Simulation summary

| crystal | symmetry | case | functional | remark | electronic density of states near the Fermi level (within about 0.4 eV) [states/eV per atom] |
|---|---|---|---|---|---|
| ZrTiTa₂N₄ | Pmm2, orthorhombic | - | optB88-vdW | - | 0.379 |
| Hf₃SSeTe₄ | P3m1, trigonal | neutral Hf-site vacancy (V_Hf) (next to 3 S), 36-atom cell | r²SCAN+D3(BJ) | doubtful: the cell, or its vacuum, may be too small for this result | 0.177 |